Computed values

| Compound | Symmetry | System | Functional | Remark | Result | experiment |
|---|---|---|---|---|---|---|
| Sr2NiRhO6 (strontium nickel rhodium oxide) | #87 | - | r2SCAN+U | - | heat of formation -1.91 eV/atom | - |
| BaNi2TiO6 | C2/m | - | r2SCAN+U | the magnetic order is undecided | maximum local magnetic moment 1.44 Bohr magnetons; magnetisation μ_0M 0.21 T; absolute value of the spin polarization at E_F 97 %; energy gain of the FM state over the most stable alternative spin configuration 0.0 meV per magnetic atom | - |
| Y2Pt2Te5 (yttrium platinum telluride) | #12 | - | r2SCAN+rVV10 | - | density 8.17 g/cm3; formation energy ΔE_cp relative to the most competing phases 26 meV/atom; atomization energy per atom 4.80 eV/atom; electronic density of states at the Fermi level N(E_F) 0.03 per eV per atom | - |
| NiAs-type VTe | - | - | r2SCAN+rVV10 | - | net magnetization 0.00 μB per atom | - |
| Mn2Pt2Al | I4/mmm | (107) surface | r²SCAN | - | work function φ 4.29 eV | - |
| Er2LuC2 | P21/m | - | r²SCAN | 4f levels left out | calculated VBM–CBM gap 0.00 eV | - |
| Mn-Al compound Mn2Al | #139 | - | OFR2 | - | net magnetization 0.00 μB per atom | - |
| SrCa2LaNiFeNb2O12 | #9 | - | HSE | - | calculated VBM–CBM gap 2.58 eV | - |
| MgSi2P2S2 | #43 | - | HSE | - | calculated E_g^dir 2.94 eV | - |
| TiIr2O7 (titanium iridium oxide) | #4 | - | r2SCAN+rVV10 | - | maximum local magnetic moment 0.58 Bohr magnetons; magnetisation μ_0M 0.00 T; absolute value of the spin polarization at E_F 0.00 %; energy gain of the FM state over the most stable alternative spin configuration -7 meV per magnetic atom | - |
| CoP (cobalt phosphide) | #62 | - | r²SCAN | - | bulk modulus B 200 GPa | - |
| S | #152 | - | r2SCAN+D4 | - | calculated VBM–CBM gap 2.21 eV | S (Fddd): band gap 2.6 eV (300 K) |
| MnZn2Ga2P4 (manganese zinc gallium phosphide) | #156 | - | r2SCAN+rVV10 | - | net magnetization 0.00 μB per atom | - |
| La2BiS5 (lanthanum bismuth sulfide) | #4 | - | r2SCAN+rVV10 | - | cell volume per atom 23.8 A^3/atom | - |
| Y7Ge (yttrium germanide) | #63 | - | r²SCAN | - | net magnetization 0.00 μB per atom | - |
| Ti-W-Pt compound Ti2WPt | #225 | - | r²SCAN | - | cell volume per atom 15.4 A^3/atom | - |